parallel bilayer van der Waals heterostructure of SnSe₂ on HfSe₂ undergoing interlayer sliding from AbC AbC to AbC BcA, stacking written from the bottom layer up, anion sites capitalized, lattice mismatch fully accommodated by strain / r²SCAN+rVV10 (remark: not checked against measurements) / sliding barrier (out of AbC AbC stacking): 22.03 meV per unit cell / sliding barrier per area (out of AbC AbC stacking): 1.780 meV/Å² / sliding barrier (out of AbC BcA stacking): 8.07 meV per unit cell / peak interlayer shear stress (out of AbC AbC stacking): 357 MPa